crystal & symmetry & system & functional & remark & result \\
\hline
VTe2 & R3m & 2D slab, 4 monolayers & r2SCAN+D3(BJ) & - & mean nearest-neighbour distance 2.706 angstrom; geometric thickness (center to center of the outermost atoms) 24.25 angstrom; average interlayer spacing 6.928 angstrom \\
Ti2MoAu & Fm-3m & (110) surface, 4.5 Å film & TM & - & calculated band gap Eg 0.00 eV \\
MgZn3STe3 & Amm2 & S-site Se, sublattice concentration 1/4 & r2SCAN+D3(BJ) & - & substitution energy E_sub 0.03 eV \\
LiAgSc2Se4 & I-4 & - & LDA & doubtful: it includes the strain energy of another functional's geometry & enthalpy of formation -1.15 eV per atom \\
MnZnF4(0 1 0) slab & P2_1/c & thickness t = 9.6 Å & r²SCAN & not the ground state & calculated band gap Eg 2.14 eV \\
Hg3Zn2Te5 & Cm & Zn-site vanadium, sublattice concentration 1/6 & HSE06 & - & substitution energy E_sub 0.01 eV \\
Fe4Co3Pd(1 0 0) slab & I4/mmm & thickness t = 3.8 Å & HSE06 & doubtful: it includes the strain energy of another functional's geometry & E_surf 2.13 J/m^2 \\
ZrNb3Al2C2(11-20) slab & P3m1 & thickness t = 4.7 Å & HSE06 & - & DOS near EF (about ±0.2 eV) 0.506 states/eV per atom \\